DFT results

According to harmonic transition-state theory on RPBE//rev-vdW-DF2, the PF$_{3}$* → PF$_{2}$* + F* step on ruthenium/silicon-terminated CsCl-type RuSi(110) has a log10 of the forward rate constant in s⁻¹ (200 °C) of -0.2, a log10 of the forward rate constant in s⁻¹ (300 °C) of 2.1, a log10 of the forward rate constant in s⁻¹ (400 °C) of 3.7, a log10 of the backward rate constant in s⁻¹ (300 °C, per site at unit coverages) of 2.2 and a log10 of the reaction probability per collision from the gas (300 °C) of -6.7.
At the r2SCAN+rVV10//rev-vdW-DF2 level, the reaction Al(CH3CH(CH2)CH3)(N(CH3)2)* → Al(CH3CH(CH2)CH3)* + N(CH3)2* on Al/Sc-terminated Al3Sc(111) (remark: the same calculation in rev-vdW-DF2 missed its lab check) shows an activation barrier from the adsorbed reactant of 0.75 eV.
According to transition-state theory on HSE06-D3(BJ)//r2SCAN+rVV10, the reaction SiH3CH3(g) → SiH2CH3* + H* (dissociative adsorption) at the two atoms of one dimer (bare Si and bare Si) on clean Si$_{0.25}$Ge$_{0.75}$(001) surface with (2×1) periodicity (2.51 nm² simulation cell) (remark: r2SCAN+rVV10 missed its lab check on barriers; one random arrangement of the alloy) has a log10 of the rate of crossing the barrier in s⁻¹ (from the gas at 1 Torr, per free site, 300 °C) of 4.1, a log10 of the rate of crossing the barrier in s⁻¹ (from the gas at 1 Torr, per free site, 400 °C) of 3.8, a log10 of the rate of crossing the barrier in s⁻¹ (from the gas at 1 Torr, per free site, 500 °C) of 3.5, a log10 of the rate constant of crossing the barrier in s⁻¹ (from the adsorbed state, 300 °C) of 9.4, a log10 of the rate constant of crossing the barrier in s⁻¹ (from the adsorbed state, 400 °C) of 9.9 and a log10 of the rate constant of crossing the barrier in s⁻¹ (from the adsorbed state, 500 °C) of 10.2.
At the harmonic transition-state theory on r2SCAN+rVV10//rev-vdW-DF2 level, the reaction SiI2CH3* → CH3* + SiI2* on Si-terminated tetragonal WSi2(112) (remark: the same calculation in rev-vdW-DF2 missed its lab check on barriers; a pose with a barely broken bond is lower; only an estimate, as no saddle converged) shows a log10 of the backward rate constant in s⁻¹ (300 °C, per site at unit coverages) of -0.1.
At the r²SCAN level, the [1-10](112) symmetrical tilt boundary in rutile-type SnO$_{2}$ (remark: not checked against measurements) shows a grain boundary energy of 1.480 J/m² and an excess volume per area of 0.16 Å.
According to RPBE, Sb substituting for Si at the coincidence interface of C54 TiSi2(001) with Si-terminated 3C-SiC(111) (a single solute atom per 0.59 nm², 3:7 in-plane cell ratio, misoriented by 10.7°, SiC strained 1.6%/1%, shortest axis taken as a and longest as c) (remark: not checked against measurements; an idealized interface, with no sites tried inside the SiC) has a segregation energy from a substitutional site in bulk TiSi2 (negative if bound) (most stable site) of -0.19 eV.
At the r2SCAN+rVV10 level, Ce-doped Pca21 HfO$_{2}$, 12.5% of cation sites, with (100)-layered dopants occupying adjacent cation planes in sequence (Hf$_{28}$Ce$_{4}$O$_{64}$ cell relaxed to zero stress, P reversal in 32 f.u., lowest-energy path obtained with no constraints imposed) (remark: not checked against measurements) shows a switching barrier of 55.5 meV per formula unit.
According to r2SCAN-D4/SMD//B3LYP-D4 with no outer waters and a literature proton hydration energy, the aqueous half-reaction [Fe(NH3)6]³⁺ + e⁻ ⇌ [Fe(NH3)6]²⁺ (remark: the same calculation in ωB97M-V/SMD missed its lab check; the method's mean absolute error on like measurements is 0.26 V) has a standard reduction potential vs SHE of 0.18 V.
According to r2SCAN with semicore states, an In atom (bonded to 5 O at 2.01 to 2.31 Å) in a-InZnO (In:Zn = 2:1) (pristine, quenched model 1) (remark: such values missed their lab check, which had only other elements; a learned potential made the glass) has a quadrupole coupling C_Q of ¹¹⁵In of -281 MHz.
According to ωB97M-V//r2SCAN+rVV10, the reaction N-H* + HfCl4 → N-HfCl3* + HCl (first ligand exchange) on aminated monoclinic HfO2(001), with 3.8 bridging NH2 and 3.8 bridging OH per nm² (1.06 nm² simulation cell) (remark: not checked against measurements; other bonds change too) has a reaction energy (from the separated reactants to the separated products) of -0.41 eV, a reaction energy (from the separated reactants to the adsorbed products, before desorption) of -0.80 eV and a desorption energy of the gaseous product of 0.39 eV.
At the CCSD(T)//PBE0-D3(BJ) level, the gas-phase reaction AlH2(iBu) → AlH3 + Me2C=CH2 (remark: the same calculation in ωB97M-V missed its lab check; the saddle lies below the separated products) shows an activation enthalpy at 298 K (one step) of 98.0 kJ/mol.
At the GGA-PBEsol level, a supported Cu_4 cluster on 1L HfS$_{2}$ (1T polytype) (without surface reaction) (remark: the same calculation in r2SCAN+rVV10 missed its lab check; the flat form isn't level) shows an energy of the heaped or upright form less the flat-lying form of -0.63 eV.